At the DFT-r2SCAN level, GdAlO<sub>3</sub> (Imma) shows a mean atoms-in-molecules (AIM) basin volume for Gd of 13.6 Å3, a mean atoms-in-molecules (AIM) basin volume for Al of 3.0 Å3 and a mean atoms-in-molecules (AIM) basin volume for O of 11.6 Å3.

At the r2SCAN+U level, Ag3Ni2F7 (I4/mmm) shows a mean atoms-in-molecules (AIM) basin volume for Ag of 18.9 Å3, a mean atoms-in-molecules (AIM) basin volume for Ni of 8.1 Å3 and a mean atoms-in-molecules (AIM) basin volume for F of 11.8 Å3.

At the DFT-r2SCAN level, BaPt<sub>2</sub>Au (R-3m) shows a mean atoms-in-molecules (AIM) basin volume for Ba of 28.5 Å3, a mean atoms-in-molecules (AIM) basin volume for Pt of 24.1 Å3 and a mean atoms-in-molecules (AIM) basin volume for Au of 25.1 Å3.

At the r2SCAN+rVV10 level, Fe(BC4N4)2·2H2O (I-42d) shows a mean atoms-in-molecules (AIM) basin volume for Fe of 9.0 Å3, a mean atoms-in-molecules (AIM) basin volume for B of 2.0 Å3, a mean atoms-in-molecules (AIM) basin volume for C of 12.1 Å3, a mean atoms-in-molecules (AIM) basin volume for O of 19.6 Å3, a mean atoms-in-molecules (AIM) basin volume for N of 21.2 Å3 and a mean atoms-in-molecules (AIM) basin volume for H of 1.7 Å3.

According to DFT-r2SCAN, SrCoIrGe<sub>2</sub> (I-4m2) has a mean atoms-in-molecules (AIM) basin volume for Sr of 17.6 Å3, a mean atoms-in-molecules (AIM) basin volume for Co of 14.1 Å3, a mean atoms-in-molecules (AIM) basin volume for Ir of 22.5 Å3 and a mean atoms-in-molecules (AIM) basin volume for Ge of 18.9 Å3.

At the r2SCAN+rVV10 level, Fr<sub>2</sub>PtSb<sub>2</sub> (Cmcm) shows a mean atoms-in-molecules (AIM) basin volume for Fr of 44.3 Å3, a mean atoms-in-molecules (AIM) basin volume for Pt of 27.6 Å3 and a mean atoms-in-molecules (AIM) basin volume for Sb of 42.0 Å3.

According to DFT-r2SCAN, Mg<sub>3</sub>ZnGa<sub>3</sub> (C2/m) has a mean atoms-in-molecules (AIM) basin volume for Mg of 7.3 Å3, a mean atoms-in-molecules (AIM) basin volume for Zn of 21.9 Å3 and a mean atoms-in-molecules (AIM) basin volume for Ga of 29.6 Å3.

According to DFT-r2SCAN, CaMg<sub>6</sub>In<sub>6</sub> (Immm) has a mean atoms-in-molecules (AIM) basin volume for Ca of 16.7 Å3, a mean atoms-in-molecules (AIM) basin volume for Mg of 8.1 Å3 and a mean atoms-in-molecules (AIM) basin volume for In of 41.3 Å3.

According to r2SCAN+rVV10, Sr<sub>6</sub>As<sub>3</sub>F (Cmc2<sub>1</sub>) has a mean atoms-in-molecules (AIM) basin volume for Sr of 24.8 Å3, a mean atoms-in-molecules (AIM) basin volume for As of 54.1 Å3 and a mean atoms-in-molecules (AIM) basin volume for F of 18.2 Å3.

According to r2SCAN+rVV10, Sr<sub>2</sub>AuP<sub>2</sub> (C2/m) has a mean atoms-in-molecules (AIM) basin volume for Sr of 19.0 Å3, a mean atoms-in-molecules (AIM) basin volume for Au of 26.2 Å3 and a mean atoms-in-molecules (AIM) basin volume for P of 28.6 Å3.

At the DFT-r2SCAN level, Ba<sub>2</sub>PtAu<sub>6</sub>Bi (C2/m) shows a mean atoms-in-molecules (AIM) basin volume for Ba of 27.7 Å3, a mean atoms-in-molecules (AIM) basin volume for Pt of 24.3 Å3, a mean atoms-in-molecules (AIM) basin volume for Au of 25.4 Å3 and a mean atoms-in-molecules (AIM) basin volume for Bi of 31.2 Å3.

At the DFT-r2SCAN level, BaZnSiO<sub>4</sub> (P6<sub>3</sub>) shows a mean atoms-in-molecules (AIM) basin volume for Ba of 25.0 Å3, a mean atoms-in-molecules (AIM) basin volume for Zn of 11.0 Å3, a mean atoms-in-molecules (AIM) basin volume for Si of 2.8 Å3 and a mean atoms-in-molecules (AIM) basin volume for O of 16.3 Å3.

At the r2SCAN+rVV10 level, C<sub>19</sub>H<sub>14</sub>Au<sub>2</sub>Cl<sub>2</sub>NP (P-1) shows a mean atoms-in-molecules (AIM) basin volume for N of 15.8 Å3, a mean atoms-in-molecules (AIM) basin volume for H of 6.3 Å3, a mean atoms-in-molecules (AIM) basin volume for Au of 29.9 Å3, a mean atoms-in-molecules (AIM) basin volume for C of 11.4 Å3, a mean atoms-in-molecules (AIM) basin volume for P of 9.1 Å3 and a mean atoms-in-molecules (AIM) basin volume for Cl of 32.7 Å3.

According to r2SCAN+rVV10, Sr<sub>3</sub>Ag<sub>2</sub>Sb<sub>4</sub> (C2/m) has a mean atoms-in-molecules (AIM) basin volume for Sr of 20.6 Å3, a mean atoms-in-molecules (AIM) basin volume for Ag of 22.9 Å3 and a mean atoms-in-molecules (AIM) basin volume for Sb of 38.5 Å3.

At the r2SCAN+U level, CaVMoO<sub>6</sub> (Cc) shows a mean atoms-in-molecules (AIM) basin volume for Ca of 12.2 Å3, a mean atoms-in-molecules (AIM) basin volume for V of 7.0 Å3, a mean atoms-in-molecules (AIM) basin volume for Mo of 8.6 Å3 and a mean atoms-in-molecules (AIM) basin volume for O of 14.1 Å3.

At the DFT-r2SCAN level, BaLaInO<sub>4</sub> (Pca2<sub>1</sub>) shows a mean atoms-in-molecules (AIM) basin volume for Ba of 23.6 Å3, a mean atoms-in-molecules (AIM) basin volume for La of 20.1 Å3, a mean atoms-in-molecules (AIM) basin volume for In of 11.4 Å3 and a mean atoms-in-molecules (AIM) basin volume for O of 14.9 Å3.